[GFN1-xTB (tight binding)] In7AlN8 (P-42m): bulk modulus = 79 GPa
[SevenNet-0 (machine-learned potential)] orthorhombic IrPdSi2 (#31) (remark: doubtful: it relaxed to a cell whose proportions differ from the given one's by over 8%): bulk modulus = 143 GPa
[MACE-MPA-0 (machine-learned potential)] hexagonal Al3NiPd2Y3 (#174): bulk modulus = 82 GPa
[PET-MAD-S 1.6 (machine-learned potential)] rhombohedral AsISn2 (#166): bulk modulus = 37 GPa
[SevenNet-l3i5 (machine-learned potential)] rhombohedral Ga2In2PSb3 (#160): bulk modulus = 37 GPa
[PET-MAD-S 1.6 (machine-learned potential)] orthorhombic Ba2Ge3Si (#44): bulk modulus = 42 GPa
[MACE-MPA-0 (machine-learned potential)] rhombohedral MgO8Sn2Zn3 (#166): bulk modulus = 152 GPa
[PET-OMat-S (machine-learned potential)] orthorhombic As2FeKMn (#67): bulk modulus = 26 GPa
[MACE-MPA-0+D3(BJ) (machine-learned potential)] tetragonal Ba4O12Sn2TiZr (#139): bulk modulus = 147 GPa
[PET-OMat-S (machine-learned potential)] tetragonal Ge2NiRu (#123): bulk modulus = 164 GPa
[PET-MAD-S 1.6 (machine-learned potential)] In2GaAl3P6 (P31m): bulk modulus = 75 GPa
[PBE] cubic AsIn (#216): bulk modulus = 48 GPa; vs expt.: bulk modulus 60 GPa (zincblende)
[MACE-MPA-0 (machine-learned potential)] monoclinic Ge2Pd3PtSi2 (#8): bulk modulus = 135 GPa
[PBEsol] BiSbTe (P3m1): bulk modulus = 42 GPa
[SevenNet-l3i5 (machine-learned potential)] tetragonal Co16MoNbTi6 (#121): bulk modulus = 197 GPa
[PBE] tetragonal NaTaO3 (P4/mbm): bulk modulus = 138 GPa
[EAM (force field)] orthorhombic Al2CoCu (#31) (remark: doubtful: it relaxed to a cell whose proportions differ from the given one's by over 8%): bulk modulus = 68 GPa
[LDA] rhombohedral ClINi (#160): bulk modulus = 31 GPa
[SevenNet-l3i5 (machine-learned potential)] tetragonal MgO10SnZn8 (#81): bulk modulus = 116 GPa
[PET-OMat-S+D3(BJ) (machine-learned potential)] monoclinic AsBi4BrSe4 (#12): bulk modulus = 35 GPa
[SevenNet-0 (machine-learned potential)] orthorhombic Ag2AsClTl2 (#31): bulk modulus = 24 GPa
[SevenNet-l3i5 (machine-learned potential)] rhombohedral Ca3O4Sr (#166): bulk modulus = 96 GPa
[MACE-MPA-0 (machine-learned potential)] tetragonal GeMoSi (#107): bulk modulus = 189 GPa
[PET-OMat-S (machine-learned potential)] Ga2Al4AsP2Sb3 (Pm): bulk modulus = 57 GPa
[PBE] Y2TaNbO8 (P1): bulk modulus = 145 GPa
[MACE-MPA-0 (machine-learned potential)] monoclinic AgCu4Ni (#8): bulk modulus = 130 GPa
[r2SCAN] cubic Cd4OS3 (#221): bulk modulus = 91 GPa
[PBEsol] BiMnO3 (R3c): bulk modulus = 130 GPa
[PET-MAD-S 1.6 (machine-learned potential)] orthorhombic AgAsNa2 (#63): bulk modulus = 29 GPa
[MACE-MPA-0 (machine-learned potential)] In2ScAlO6 (R3): bulk modulus = 170 GPa
[r2SCAN] zincblende AlSb: bulk modulus = 56 GPa; vs expt.: bulk modulus 56 GPa
[LDA] rhombohedral GeSb2SeTe3 (#160): bulk modulus = 46 GPa